DFT results

crystal & system & method & remark & Vbi at D = 0 (top electron barrier minus bottom) [V] \\
\hline
a shorted capacitor of wurtzite Al0.67Sc0.33N (0001) between Ti-ended TiN(111) electrodes & 8 cation planes thick, ordered alloy with zigzag chains of the rarer cation, rock-salt TiN strained to fit the film, single domain, with 1/3 O added for each outermost cation at its top interface & TASK on r2SCAN+rVV10 geometries & not checked against measurements; the electrode is strained by up to 5.6%; an interface reacted; sensitive to spin; carriers spilled into the film in r2SCAN+rVV10, so barriers and fields reflect a pinned band edge, not the interface; such voltages were far off in lab checks, mostly with the wrong sign & -0.54 \\
(001)-oriented polar orthorhombic HfO2 (space group Pca2_1) between short-circuited titanium-terminated TiN(111) electrodes & 8 cation planes thick, rock-salt TiN strained to fit the film, abrupt single-domain model, polarization counted from cubic fluorite, with 1/2 O removed and 1/2 N added for each outermost cation at its top interface & TASK on r2SCAN+rVV10 geometries & not checked against measurements; a band edge is near the Fermi level in r2SCAN+rVV10, so carriers may spill into the film; electrons in the film probably pin an interface's barrier; such voltages were far off in lab checks, mostly with the wrong sign & -0.46 \\
wurtzite Al0.67Sc0.33N(0001) capacitor with short-circuited Mo(110) electrodes & 8 cation planes thick, ordered alloy with zigzag chains of the rarer cation, bcc Mo strained to fit the film, abrupt single-domain model, with Ta in place of the metal of the electrode's first plane at its top interface & RPBE on r2SCAN+rVV10 geometries & not checked against measurements; such voltages were far off in lab checks, mostly with the wrong sign & -0.14 \\
RuAl(110)/Pca2_1-Hf0.5Zr0.5O2(001)/RuAl(110) heterostructure under short-circuit boundary conditions & 8 cation planes thick, ordered alloy, CsCl-type RuAl strained to fit the film, abrupt single-domain model, polarization counted from cubic fluorite, with 1/2 F added for each outermost cation at its top interface & RPBE on r2SCAN+rVV10 geometries & not checked against measurements; such voltages were far off in lab checks, mostly with the wrong sign & 0.13 \\
W/o-Hf0.5Zr0.5O2/W stack in short circuit ((001)-oriented Pca2_1 film, (110)-oriented metal) & 8 cation planes thick, ordered alloy, bcc W strained to fit the film, abrupt single-domain model, polarization counted from cubic fluorite, with 1 O added for each outermost cation at its top interface & r2SCAN+rVV10 & not checked against measurements; such voltages were far off in lab checks, mostly with the wrong sign & -0.03 \\
Mo/o-Hf0.5Zr0.5O2/Mo stack in short circuit ((001)-oriented Pca2_1 film, (110)-oriented metal) & 8 cation planes thick, ordered alloy, bcc Mo strained to fit the film, single domain, polarization counted from cubic fluorite, with Si in place of all the outermost cations at its top interface & TASK on r2SCAN+rVV10 geometries & not checked against measurements; an interface reacted; such voltages were far off in lab checks, mostly with the wrong sign & -0.22 \\
ferroelectric t-PbZr0.5Ti0.5O3(001) (P4mm) between (001)-oriented platinum plates with no voltage across them & 16 cation planes thick, ending in (Zr,Ti)O2 below and PbO above, ordered alloy, fcc Pt strained to fit the film, abrupt single-domain model & TASK on r2SCAN+rVV10 geometries & not checked against measurements; such voltages were far off in lab checks, mostly with the wrong sign & 0.50 \\
(001)-oriented polar orthorhombic Hf0.5Zr0.5O2 (space group Pca2_1) between short-circuited titanium-terminated TiN(111) electrodes & 8 cation planes thick, ordered alloy, rock-salt TiN strained to fit the film, abrupt single-domain model, polarization counted from cubic fluorite, with 1/2 O removed and 1/2 F added for each outermost cation at its top interface & r2SCAN+rVV10 & not checked against measurements; such voltages were far off in lab checks, mostly with the wrong sign & 0.20 \\